Simulation summary

Q: What does DFT-r2SCAN give for NbPt2Ti5 (P-4m2)?
A: The absorption cross section per unit volume of a small sphere in water from 400 to 700 nm is 16 μm²/μm³ and the absorption cross section per unit volume of a small sphere in water from 700 to 1350 nm is 2.9 μm²/μm³.

Q: What does DFT-r2SCAN give for Pd2RhSc4 (R-3m)?
A: The absorption cross section per unit volume of a small sphere in water from 400 to 700 nm is 23 μm²/μm³ and the absorption cross section per unit volume of a small sphere in water from 700 to 1350 nm is 6.6 μm²/μm³.